Ag<sub>2</sub>NiSn in Pmn2<sub>1</sub>, orthorhombic was studied in vdW-DF-C09 (remark: doubtful: it includes the strain energy of another functional's geometry), where its ΔH<sub>f</sub> equals 0.06 eV atom⁻¹.